Computed values

cubic ScRhCoIn (F-43m, cubic), (110)-oriented surface, film thickness 4.4 Å by GGA-PBEsol => N(E) within ~0.2 eV of EF 0.969 states/eV per atom
orthorhombic Mg3Sc4 (Fmmm, orthorhombic) by r²SCAN => mass per unit volume 2.518 g/cc, average nearest-neighbor distance ⟨dNN⟩ 3.199 Å, average nearest-neighbor distance around Sc (CN = 12) 3.244 Å
NaIBr3 (P-1), (100) surface, 11.1 Å film by HSE => theoretical energy band gap 2.40 eV
trigonal Pt2Pd7 (P-31m, trigonal) by EAM (force field) => volume 14.6 Å³ per atom
tetragonal Ni6GeTe2 (I4mm, tetragonal), (100)-oriented surface, film thickness 7.4 Å by HSEsol => N(E) within ~0.2 eV of EF 0.489 states/eV per atom
MnPd2O6 (P-31m) by DFT-LDA (remark: doubtful: it includes the strain energy of another functional's geometry) => formation energy per atom -1.07 eV per atom
hexagonal Fe (P6/mmm, hexagonal), (10-10)-oriented surface, film thickness 4.5 Å by GGA-PBEsol => γ_surf 2.84 J m⁻² [experiment: Fe (δ, Im-3m): mean surface energy = 2.08 J/m² (polycrystal)]
orthorhombic ordered BaS0.2Se0.8 (Immm, orthorhombic), Cl-for-Se substitution (site 2 of 2), 1 out of 20 by r²SCAN => lattice parameter a 4.658 Å, b 6.594 Å, c 23.31 Å, mean dopant-site bond length (CN = 6) 3.389 Å, relative change in volume per atom -0.528 %
rhombohedral HgGaSbTe (R3m, rhombohedral), (11-20)-oriented surface, film thickness 4.4 Å by r²SCAN => E_vac − E_CBM 3.84 eV
1T-ZrTe2 (P-3m1), Pb substituting for Zr, 25% Pb by revTPSS => N(E) within ~0.4 eV of EF 0.527 states/eV per atom
rhombohedral Au18Cu17Ag (R3m, rhombohedral) by r2SCAN-L => N(E) within ~0.4 eV of EF 0.309 states/eV per atom
K2NiF4-type Ba2ZrO4, Ir-for-Zr substitution, 1 out of 5 by r2SCAN+D3(BJ)-ATM => net μ_spin per cell 1 μB, maximum local spin moment 0.514 μB
tetragonal Cu7GaSi2 (I4/mmm, tetragonal), (100)-oriented surface, film thickness 4.0 Å by HSE => theoretical energy band gap 0.00 eV
rhombohedral Sc2CF2 (R-3m, rhombohedral), isolated sheet, 2L by rev-vdW-DF2 => ionisation energy 5.17 eV
epsilon-Fe5Al8 by r²SCAN => N(E) within ~0.4 eV of EF 0.354 states/eV per atom, spin polarization P close to the Fermi level -32.93 %, maximum local spin moment 2.190 μB
tetragonal Y2Ir3GaSi4 (P-4m2, tetragonal), Al-for-Ga substitution, 1 out of 4 by HSE => N(E) within ~0.4 eV of EF 0.365 states/eV per atom
hexagonal Fe3Al (P6_3/mmc, hexagonal), (0001)-oriented surface, film thickness 10.3 Å by BLYP => total magnetic moment per atom 1.69 μB per atom
cubic TmPd2In (Fm-3m, cubic) by r²SCAN => N(E) within ~0.4 eV of EF 1.454 states/eV per atom, spin polarization P close to the Fermi level -68.20 %, maximum local spin moment 1.615 μB
orthorhombic GaAl2B2P5 (Imm2, orthorhombic) by PET-MAD-S 1.6 (machine-learned potential) => formation energy per atom -0.41 eV per atom
orthorhombic Sr2Zn7Al (C222, orthorhombic), Na-for-Sr substitution, 1 out of 6 by HSE => N(E) within ~0.4 eV of EF 0.398 states/eV per atom
trigonal Y3SeS2 (P-3m1, trigonal), neutral vacancy on the Y sublattice (next to 3 S and 3 Se), 24-atom supercell by HISS => N(E) within ~0.4 eV of EF 0.324 states/eV per atom
tetragonal Hf2As (P4/nmm, tetragonal) by MS-B86bl (remark: doubtful) => optical reflectance for 589 nm light 50.78 %, k at 589 nm 2.880
monoclinic RbKBi2O4 (C2, monoclinic) by GGA-PBEsol => min. optical phonon freq. at Γ (imag. as negative) 59.41 cm⁻¹
trigonal SiC (P3m1, trigonal), Li-for-Si substitution (site 5 of 5), 1 out of 35 by r²SCAN => substitution energy 5.49 eV